First-principles data

At the r²SCAN level, tetragonal Ni2MgK3F9 (P4/mmm) shows a largest single-site spin moment (m_max) of 1.780 μ_B.

According to PBE+U, rhombohedral MnFe2AsO6 (R3) has a largest single-site spin moment (m_max) of 4.600 μ_B.

According to PBE+U, rhombohedral Ni3LaB4O12 (R32) has a largest single-site spin moment (m_max) of 1.670 μ_B.

At the r²SCAN level, orthorhombic MnRbSbO4 (Pnma) shows a largest single-site spin moment (m_max) of 4.450 μ_B.